DFT results

Within r2SCAN+rVV10, a short-circuited Cr(001)/BaTiO₃(001)/Cr(001) capacitor with a tetragonal P4mm film (16 cation planes thick, ending in TiO2 below and BaO above, bcc Cr strained to fit the film, single domain, polarized away from the top interface, reached by spontaneous reversal from the opposite polarity, planes counted from the interface that the polarization points away from) (remark: not checked against measurements) is found to have a layer-resolved out-of-plane cation–anion polar shift (cation layer 1) of 0.61 angstrom, a layer-resolved out-of-plane cation–anion polar shift (cation layer 2) of 0.27 angstrom, a layer-resolved out-of-plane cation–anion polar shift (cation layer 3) of 0.22 angstrom, a layer-resolved out-of-plane cation–anion polar shift (cation layer 4) of 0.20 angstrom, a layer-resolved out-of-plane cation–anion polar shift (cation layer 5) of 0.16 angstrom and a layer-resolved out-of-plane cation–anion polar shift (cation layer 6) of 0.17 angstrom. Within r2SCAN+rVV10, the short-circuited TiC(111)/wz-GaN(0001)/TiC(111) heterostructure with each electrode terminated by its Ti plane (abrupt monodomain MFM stack, film of 8 cation layers, rs-TiC strained to its lattice, layers numbered from tail to head of P) (remark: not checked against measurements) is found to have a layer-resolved out-of-plane cation–anion polar shift (cation layer 1) of 0.64 angstrom, a layer-resolved out-of-plane cation–anion polar shift (cation layer 2) of 0.65 angstrom, a layer-resolved out-of-plane cation–anion polar shift (cation layer 3) of 0.65 angstrom, a layer-resolved out-of-plane cation–anion polar shift (cation layer 4) of 0.65 angstrom, a layer-resolved out-of-plane cation–anion polar shift (cation layer 5) of 0.65 angstrom and a layer-resolved out-of-plane cation–anion polar shift (cation layer 6) of 0.65 angstrom. Within r2SCAN+rVV10, the short-circuited CoAl(001)/wz-Al₀.₆₇Sc₀.₃₃N(0001)/CoAl(001) heterostructure with each electrode terminated by its Al plane (8 cation planes thick, ordered alloy with zigzag chains of the rarer cation, CsCl-type CoAl strained to fit the film, abrupt single-domain model, planes counted from the interface that the polarization points away from) (remark: not checked against measurements) is found to have a layer-resolved out-of-plane cation–anion polar shift (cation layer 1) of 0.55 angstrom, a layer-resolved out-of-plane cation–anion polar shift (cation layer 2) of 0.53 angstrom, a layer-resolved out-of-plane cation–anion polar shift (cation layer 3) of 0.53 angstrom, a layer-resolved out-of-plane cation–anion polar shift (cation layer 4) of 0.53 angstrom, a layer-resolved out-of-plane cation–anion polar shift (cation layer 5) of 0.53 angstrom and a layer-resolved out-of-plane cation–anion polar shift (cation layer 6) of 0.53 angstrom. an MFM capacitor at 0 V (ferroelectric: Pca21 Hf₀.₅Zr₀.₅O₂ (111), both electrodes: Al (111)) (6 cation monolayers, chemically ordered, fcc Al epitaxially strained to the ferroelectric, atomically sharp interfaces, monodomain, P referenced to the Fm-3m fluorite phase, layers counted along P) was studied in r2SCAN+rVV10 (remark: not checked against measurements), where its layer-resolved out-of-plane cation–anion polar shift (cation layer 1) equals 0.16 angstrom, its layer-resolved out-of-plane cation–anion polar shift (cation layer 2) equals 0.17 angstrom, its layer-resolved out-of-plane cation–anion polar shift (cation layer 3) equals 0.17 angstrom, its layer-resolved out-of-plane cation–anion polar shift (cation layer 4) equals 0.17 angstrom, its layer-resolved out-of-plane cation–anion polar shift (cation layer 5) equals 0.17 angstrom and its layer-resolved out-of-plane cation–anion polar shift (cation layer 6) equals 0.18 angstrom. a short-circuited TiB₂(0001)/Al₀.₇₅Sc₀.₂₅N(0001)/TiB₂(0001) capacitor with a wurtzite film and B-terminated electrodes (8 cation planes thick, ordered alloy with zigzag chains of the rarer cation, AlB2-type TiB2 strained to fit the film, abrupt single-domain model, planes counted from the interface that the polarization points away from) was studied in r2SCAN+rVV10 (remark: not checked against measurements; the electrode is strained by up to 6.8%), where its layer-resolved out-of-plane cation–anion polar shift (cation layer 1) equals 0.51 angstrom, its layer-resolved out-of-plane cation–anion polar shift (cation layer 2) equals 0.59 angstrom, its layer-resolved out-of-plane cation–anion polar shift (cation layer 3) equals 0.58 angstrom, its layer-resolved out-of-plane cation–anion polar shift (cation layer 4) equals 0.58 angstrom, its layer-resolved out-of-plane cation–anion polar shift (cation layer 5) equals 0.58 angstrom and its layer-resolved out-of-plane cation–anion polar shift (cation layer 6) equals 0.58 angstrom. the short-circuited VN(111)/wz-AlN(0001)/VN(111) heterostructure with each electrode terminated by its V plane (abrupt monodomain MFM stack, film of 8 cation layers, rs-VN strained to its lattice, layers numbered from tail to head of P) was studied in r2SCAN+rVV10 (remark: not checked against measurements; the electrode is strained by up to 5.6%; an electrode reconstructed), where its layer-resolved out-of-plane cation–anion polar shift (cation layer 1) equals 0.63 angstrom, its layer-resolved out-of-plane cation–anion polar shift (cation layer 2) equals 0.61 angstrom, its layer-resolved out-of-plane cation–anion polar shift (cation layer 3) equals 0.61 angstrom, its layer-resolved out-of-plane cation–anion polar shift (cation layer 4) equals 0.60 angstrom, its layer-resolved out-of-plane cation–anion polar shift (cation layer 5) equals 0.61 angstrom and its layer-resolved out-of-plane cation–anion polar shift (cation layer 6) equals 0.61 angstrom. Within r2SCAN+rVV10, a shorted capacitor of tetragonal (P4mm) BaTiO3 (001) between Pt(001) electrodes (13 cation planes thick, ending in BaO, fcc Pt strained to fit the film, abrupt single-domain model, planes counted from the interface that the polarization points away from) (remark: not checked against measurements) is found to have a layer-resolved out-of-plane cation–anion polar shift (cation layer 1) of 0.36 angstrom, a layer-resolved out-of-plane cation–anion polar shift (cation layer 2) of 0.13 angstrom, a layer-resolved out-of-plane cation–anion polar shift (cation layer 3) of 0.17 angstrom, a layer-resolved out-of-plane cation–anion polar shift (cation layer 4) of 0.16 angstrom, a layer-resolved out-of-plane cation–anion polar shift (cation layer 5) of 0.16 angstrom and a layer-resolved out-of-plane cation–anion polar shift (cation layer 6) of 0.16 angstrom. the short-circuited Ru(0001)/Pca2_1-Hf₀.₅Zr₀.₅O₂(111)/Ru(0001) heterostructure (6 cation planes thick, ordered alloy, hcp Ru strained to fit the film, abrupt single-domain model, polarization counted from cubic fluorite, with 1/2 N added for each outermost cation at its top interface, polarized away from the top interface, planes counted from the interface that the polarization points away from) was studied in r2SCAN+rVV10 (remark: not checked against measurements), where its layer-resolved out-of-plane cation–anion polar shift (cation layer 1) equals 0.17 angstrom, its layer-resolved out-of-plane cation–anion polar shift (cation layer 2) equals 0.16 angstrom, its layer-resolved out-of-plane cation–anion polar shift (cation layer 3) equals 0.17 angstrom, its layer-resolved out-of-plane cation–anion polar shift (cation layer 4) equals 0.17 angstrom, its layer-resolved out-of-plane cation–anion polar shift (cation layer 5) equals 0.16 angstrom and its layer-resolved out-of-plane cation–anion polar shift (cation layer 6) equals 0.21 angstrom. Within r2SCAN+rVV10, a shorted capacitor of tetragonal (P4mm) BaTiO3 (001) between TiC(001) electrodes (16 cation planes thick, ending in TiO2 below and BaO above, rock-salt TiC strained to fit the film, abrupt single-domain model, polarized away from the top interface, planes counted from the interface that the polarization points away from) (remark: not checked against measurements; the electrode is strained by up to 8.2%) is found to have a layer-resolved out-of-plane cation–anion polar shift (cation layer 1) of 0.29 angstrom, a layer-resolved out-of-plane cation–anion polar shift (cation layer 2) of 0.14 angstrom, a layer-resolved out-of-plane cation–anion polar shift (cation layer 3) of 0.15 angstrom, a layer-resolved out-of-plane cation–anion polar shift (cation layer 4) of 0.15 angstrom, a layer-resolved out-of-plane cation–anion polar shift (cation layer 5) of 0.13 angstrom and a layer-resolved out-of-plane cation–anion polar shift (cation layer 6) of 0.14 angstrom. Within r2SCAN+rVV10, a short-circuited TiN(001)/BaTiO₃(001)/TiN(001) heterostructure with BaTiO₃ in the tetragonal P4mm phase (17 cation planes thick, ending in TiO2, rock-salt TiN strained to fit the film, abrupt single-domain model, planes counted from the interface that the polarization points away from) (remark: not checked against measurements; the electrode is strained by up to 6.1%) is found to have a layer-resolved out-of-plane cation–anion polar shift (cation layer 1) of 0.13 angstrom, a layer-resolved out-of-plane cation–anion polar shift (cation layer 2) of 0.11 angstrom, a layer-resolved out-of-plane cation–anion polar shift (cation layer 3) of 0.13 angstrom, a layer-resolved out-of-plane cation–anion polar shift (cation layer 4) of 0.11 angstrom, a layer-resolved out-of-plane cation–anion polar shift (cation layer 5) of 0.13 angstrom and a layer-resolved out-of-plane cation–anion polar shift (cation layer 6) of 0.10 angstrom. Within r2SCAN+rVV10, a short-circuited ZrB₂(0001)/Al₀.₇₅Sc₀.₂₅N(0001)/ZrB₂(0001) capacitor with a wurtzite film and B-terminated electrodes (8 cation planes thick, ordered alloy with zigzag chains of the rarer cation, AlB2-type ZrB2 strained to fit the film, abrupt single-domain model, planes counted from the interface that the polarization points away from) (remark: not checked against measurements) is found to have a layer-resolved out-of-plane cation–anion polar shift (cation layer 1) of 0.50 angstrom, a layer-resolved out-of-plane cation–anion polar shift (cation layer 2) of 0.59 angstrom, a layer-resolved out-of-plane cation–anion polar shift (cation layer 3) of 0.58 angstrom, a layer-resolved out-of-plane cation–anion polar shift (cation layer 4) of 0.57 angstrom, a layer-resolved out-of-plane cation–anion polar shift (cation layer 5) of 0.57 angstrom and a layer-resolved out-of-plane cation–anion polar shift (cation layer 6) of 0.57 angstrom. Within r2SCAN+rVV10, a shorted capacitor of tetragonal (P4mm) BaTiO3 (001) between Fe(001) electrodes (17 cation planes thick, ending in TiO2, bcc Fe strained to fit the film, abrupt single-domain model, planes counted from the interface that the polarization points away from) (remark: not checked against measurements) is found to have a layer-resolved out-of-plane cation–anion polar shift (cation layer 1) of 0.15 angstrom, a layer-resolved out-of-plane cation–anion polar shift (cation layer 2) of 0.10 angstrom, a layer-resolved out-of-plane cation–anion polar shift (cation layer 3) of 0.13 angstrom, a layer-resolved out-of-plane cation–anion polar shift (cation layer 4) of 0.11 angstrom, a layer-resolved out-of-plane cation–anion polar shift (cation layer 5) of 0.13 angstrom and a layer-resolved out-of-plane cation–anion polar shift (cation layer 6) of 0.11 angstrom. a short-circuited Al(111)/wurtzite Al₀.₆₇Sc₀.₃₃N(0001)/Al(111) capacitor (8 cation planes thick, ordered alloy with zigzag chains of the rarer cation, fcc Al strained to fit the film, abrupt single-domain model, with 2/3 N added for each outermost cation at its top interface, polarized away from the top interface, planes counted from the interface that the polarization points away from) was studied in r2SCAN+rVV10 (remark: not checked against measurements; an electrode reconstructed), where its layer-resolved out-of-plane cation–anion polar shift (cation layer 1) equals 0.51 angstrom, its layer-resolved out-of-plane cation–anion polar shift (cation layer 2) equals 0.51 angstrom, its layer-resolved out-of-plane cation–anion polar shift (cation layer 3) equals 0.51 angstrom, its layer-resolved out-of-plane cation–anion polar shift (cation layer 4) equals 0.51 angstrom, its layer-resolved out-of-plane cation–anion polar shift (cation layer 5) equals 0.51 angstrom and its layer-resolved out-of-plane cation–anion polar shift (cation layer 6) equals 0.50 angstrom. Within r2SCAN+rVV10, a short-circuited V(001)/PbTiO₃(001)/V(001) capacitor with a tetragonal P4mm film (16 cation planes thick, ending in TiO2 below and PbO above, bcc V strained to fit the film, abrupt single-domain model, polarized away from the top interface, planes counted from the interface that the polarization points away from) (remark: not checked against measurements; the electrode is strained by up to 7.9%) is found to have a layer-resolved out-of-plane cation–anion polar shift (cation layer 1) of 0.46 angstrom, a layer-resolved out-of-plane cation–anion polar shift (cation layer 2) of 0.34 angstrom, a layer-resolved out-of-plane cation–anion polar shift (cation layer 3) of 0.48 angstrom, a layer-resolved out-of-plane cation–anion polar shift (cation layer 4) of 0.34 angstrom, a layer-resolved out-of-plane cation–anion polar shift (cation layer 5) of 0.46 angstrom and a layer-resolved out-of-plane cation–anion polar shift (cation layer 6) of 0.33 angstrom. a shorted capacitor of wurtzite AlN (0001) between MoSi2(110) electrodes (8 cation planes thick, tetragonal MoSi2 strained to fit the film, abrupt single-domain model, polarized from bottom to top, with one N moved from the film's outermost layer into the electrode at the bottom interface, one per 75 Å², neutral cell, planes counted from the interface that the polarization points away from) was studied in r2SCAN+rVV10 (remark: not checked against measurements; an electrode reconstructed), where its layer-resolved out-of-plane cation–anion polar shift (cation layer 1) equals 0.56 angstrom, its layer-resolved out-of-plane cation–anion polar shift (cation layer 2) equals 0.59 angstrom, its layer-resolved out-of-plane cation–anion polar shift (cation layer 3) equals 0.59 angstrom, its layer-resolved out-of-plane cation–anion polar shift (cation layer 4) equals 0.59 angstrom, its layer-resolved out-of-plane cation–anion polar shift (cation layer 5) equals 0.59 angstrom and its layer-resolved out-of-plane cation–anion polar shift (cation layer 6) equals 0.59 angstrom. a short-circuited MoN(0001)/Hf₀.₅Zr₀.₅O₂(111)/MoN(0001) capacitor with a polar Pca2_1 film and Mo-terminated electrodes (6 cation planes thick, ordered alloy, NiAs-type MoN strained to fit the film, abrupt single-domain model, polarization counted from cubic fluorite, planes counted from the interface that the polarization points away from) was studied in r2SCAN+rVV10 (remark: not checked against measurements; the electrode is strained by up to 5.4%), where its layer-resolved out-of-plane cation–anion polar shift (cation layer 1) equals 0.15 angstrom, its layer-resolved out-of-plane cation–anion polar shift (cation layer 2) equals 0.16 angstrom, its layer-resolved out-of-plane cation–anion polar shift (cation layer 3) equals 0.15 angstrom, its layer-resolved out-of-plane cation–anion polar shift (cation layer 4) equals 0.15 angstrom, its layer-resolved out-of-plane cation–anion polar shift (cation layer 5) equals 0.15 angstrom and its layer-resolved out-of-plane cation–anion polar shift (cation layer 6) equals 0.11 angstrom. Within r2SCAN+rVV10, a short-circuited Pt(111)/wurtzite Al₀.₆₇Sc₀.₃₃N(0001)/Pt(111) capacitor (8 cation planes thick, ordered alloy with zigzag chains of the rarer cation, fcc Pt strained to fit the film, abrupt single-domain model, with Mg in place of all the outermost cations at its top interface, polarized toward the top interface, polarity named as it started, planes counted from the interface that the polarization points away from) (remark: not checked against measurements; the film didn't stay uniform, so its phase and any polarization are only the starting ones) is found to have a layer-resolved out-of-plane cation–anion polar shift (cation layer 1) of 0.42 angstrom, a layer-resolved out-of-plane cation–anion polar shift (cation layer 2) of 0.50 angstrom, a layer-resolved out-of-plane cation–anion polar shift (cation layer 3) of 0.50 angstrom, a layer-resolved out-of-plane cation–anion polar shift (cation layer 4) of 0.50 angstrom, a layer-resolved out-of-plane cation–anion polar shift (cation layer 5) of 0.48 angstrom and a layer-resolved out-of-plane cation–anion polar shift (cation layer 6) of 0.48 angstrom. a short-circuited metal-ferroelectric-metal capacitor of P4mm PbTiO₃(001) with SrO-terminated SrRuO₃(001) as the metal (17 cation planes thick, ending in TiO2, cubic perovskite SrRuO3 strained to fit the film, abrupt single-domain model, with Hf in place of all the outermost cations at its top interface, polarized away from the top interface, planes counted from the interface that the polarization points away from) was studied in r2SCAN+rVV10 (remark: not checked against measurements), where its layer-resolved out-of-plane cation–anion polar shift (cation layer 1) equals 0.45 angstrom, its layer-resolved out-of-plane cation–anion polar shift (cation layer 2) equals 0.31 angstrom, its layer-resolved out-of-plane cation–anion polar shift (cation layer 3) equals 0.22 angstrom, its layer-resolved out-of-plane cation–anion polar shift (cation layer 4) equals 0.31 angstrom, its layer-resolved out-of-plane cation–anion polar shift (cation layer 5) equals 0.23 angstrom and its layer-resolved out-of-plane cation–anion polar shift (cation layer 6) equals 0.29 angstrom. Within r2SCAN+rVV10, a short-circuited Mo(110)/wurtzite Al₀.₆₇Sc₀.₃₃N(0001)/Mo(110) capacitor (10 cation planes thick, ordered alloy with zigzag chains of the rarer cation, bcc Mo strained to fit the film, abrupt single-domain model, planes counted from the interface that the polarization points away from) (remark: not checked against measurements) is found to have a layer-resolved out-of-plane cation–anion polar shift (cation layer 1) of 0.54 angstrom, a layer-resolved out-of-plane cation–anion polar shift (cation layer 2) of 0.51 angstrom, a layer-resolved out-of-plane cation–anion polar shift (cation layer 3) of 0.51 angstrom, a layer-resolved out-of-plane cation–anion polar shift (cation layer 4) of 0.52 angstrom, a layer-resolved out-of-plane cation–anion polar shift (cation layer 5) of 0.51 angstrom and a layer-resolved out-of-plane cation–anion polar shift (cation layer 6) of 0.51 angstrom. Within r2SCAN+rVV10, a short-circuited Al(001)/BaTiO₃(001)/Al(001) capacitor with a tetragonal P4mm film (16 cation planes thick, ending in TiO2 below and BaO above, fcc Al strained to fit the film, abrupt single-domain model, polarized toward the top interface, polarity named as it started, planes counted from the interface that the polarization points away from) (remark: not checked against measurements; the film lost most of its polarization as it relaxed; an electrode reconstructed) is found to have a layer-resolved out-of-plane cation–anion polar shift (cation layer 1) of 0.23 angstrom, a layer-resolved out-of-plane cation–anion polar shift (cation layer 2) of 0.14 angstrom, a layer-resolved out-of-plane cation–anion polar shift (cation layer 3) of 0.15 angstrom, a layer-resolved out-of-plane cation–anion polar shift (cation layer 4) of 0.11 angstrom, a layer-resolved out-of-plane cation–anion polar shift (cation layer 5) of 0.11 angstrom and a layer-resolved out-of-plane cation–anion polar shift (cation layer 6) of 0.07 angstrom. Within r2SCAN+rVV10, a short-circuited Pt(001)/PbTiO₃(001)/Pt(001) capacitor with a tetragonal P4mm film (17 cation planes thick, ending in TiO2, at -3% biaxial strain, fcc Pt strained to fit the film, abrupt single-domain model, planes counted from the interface that the polarization points away from) (remark: not checked against measurements) is found to have a layer-resolved out-of-plane cation–anion polar shift (cation layer 1) of 0.45 angstrom, a layer-resolved out-of-plane cation–anion polar shift (cation layer 2) of 0.72 angstrom, a layer-resolved out-of-plane cation–anion polar shift (cation layer 3) of 0.50 angstrom, a layer-resolved out-of-plane cation–anion polar shift (cation layer 4) of 0.73 angstrom, a layer-resolved out-of-plane cation–anion polar shift (cation layer 5) of 0.51 angstrom and a layer-resolved out-of-plane cation–anion polar shift (cation layer 6) of 0.73 angstrom. a shorted capacitor of wurtzite AlN (0001) between Ti-ended TiB2(0001) electrodes (8 cation planes thick, AlB2-type TiB2 strained to fit the film, abrupt single-domain model, planes counted from the interface that the polarization points away from) was studied in r2SCAN+rVV10 (remark: not checked against measurements), where its layer-resolved out-of-plane cation–anion polar shift (cation layer 1) equals 0.64 angstrom, its layer-resolved out-of-plane cation–anion polar shift (cation layer 2) equals 0.61 angstrom, its layer-resolved out-of-plane cation–anion polar shift (cation layer 3) equals 0.62 angstrom, its layer-resolved out-of-plane cation–anion polar shift (cation layer 4) equals 0.61 angstrom, its layer-resolved out-of-plane cation–anion polar shift (cation layer 5) equals 0.61 angstrom and its layer-resolved out-of-plane cation–anion polar shift (cation layer 6) equals 0.61 angstrom. Within r2SCAN+rVV10, the short-circuited TiN(111)/wz-AlN(0001)/TiN(111) heterostructure with each electrode terminated by its N plane (abrupt monodomain MFM stack, film of 8 cation layers, rs-TiN strained to its lattice, layers numbered from tail to head of P) (remark: not checked against measurements; an electrode reconstructed) is found to have a layer-resolved out-of-plane cation–anion polar shift (cation layer 1) of 0.57 angstrom, a layer-resolved out-of-plane cation–anion polar shift (cation layer 2) of 0.61 angstrom, a layer-resolved out-of-plane cation–anion polar shift (cation layer 3) of 0.59 angstrom, a layer-resolved out-of-plane cation–anion polar shift (cation layer 4) of 0.59 angstrom, a layer-resolved out-of-plane cation–anion polar shift (cation layer 5) of 0.59 angstrom and a layer-resolved out-of-plane cation–anion polar shift (cation layer 6) of 0.59 angstrom. a shorted capacitor of polar (Pca21) Hf0.5Zr0.5O2 (111) between W-ended WN(0001) electrodes (6 cation planes thick, ordered alloy, NiAs-type WN strained to fit the film, abrupt single-domain model, polarization counted from cubic fluorite, planes counted from the interface that the polarization points away from) was studied in r2SCAN+rVV10 (remark: not checked against measurements), where its layer-resolved out-of-plane cation–anion polar shift (cation layer 1) equals 0.19 angstrom, its layer-resolved out-of-plane cation–anion polar shift (cation layer 2) equals 0.20 angstrom, its layer-resolved out-of-plane cation–anion polar shift (cation layer 3) equals 0.20 angstrom, its layer-resolved out-of-plane cation–anion polar shift (cation layer 4) equals 0.20 angstrom, its layer-resolved out-of-plane cation–anion polar shift (cation layer 5) equals 0.19 angstrom and its layer-resolved out-of-plane cation–anion polar shift (cation layer 6) equals 0.23 angstrom.